{"compound": "HfO2", "system": "migration of the Sc_Hf–V_Hf pair, polar orthorhombic, net charge -5", "method": "DFT-HSE06", "remark": "The guest and the vacancy have formal charges of one sign, so they may repel, and be kept together only by the definition; The r2SCAN search in 96 sites also met a path whose top is at only about 2.2 eV; this method missed its lab check", "energy barrier to migration along [0 0 1] [eV]": 2.75}
{"compound": "YF3", "space_group": "Pnma", "system": "Na migration by the interstitial mechanism, orthorhombic, charge +1", "method": "DFT-r2SCAN", "migration energy (E_m) parallel to [0 1 0] [eV]": 1.22, "three-dimensional diffusion barrier (upper limit) [eV]": 1.84}
{"compound": "GeO2", "space_group": "P42/mnm", "system": "Ar migration by the interstitial mechanism, rutile, charge 0", "method": "DFT-HSE06", "migration energy (E_m) parallel to [0 0 1] [eV]": 0.17}
{"compound": "Ga2O3", "system": "Mg hopping between interstitial positions, β-phase, doubly positive", "method": "RPA+ on r²SCAN's orbitals", "remark": "this method missed its lab check", "energy barrier to migration along [0 1 0] [eV]": 0.67}
{"compound": "Si2N2O", "system": "He hopping between interstitial positions, orthorhombic, net charge 0", "method": "RPA+ on HSE06's orbitals", "remark": "this method missed its lab check", "energy barrier to migration along [0 0 1] [eV]": 0.24}
{"compound": "YOF", "space_group": "R-3m, No. 166", "system": "Au hopping between interstitial positions, rhombohedral, singly positive", "method": "DFT-r2SCAN", "migration barrier within the (0 0 1) plane [eV]": 1.69, "three-dimensional diffusion barrier (upper limit) [eV]": 2.57}
{"compound": "Al2O3", "system": "migration of the N_O–V_O pair, θ-phase, singly positive", "method": "RPA+ on r²SCAN's orbitals", "remark": "this method missed its lab check", "energy barrier to migration along [0 1 0] [eV]": 2.96}
{"compound": "AlN", "system": "P hopping between interstitial positions, singly negative", "method": "DFT-r2SCAN", "remark": "this method missed its lab check", "activation energy for 3D migration [eV]": 1.42}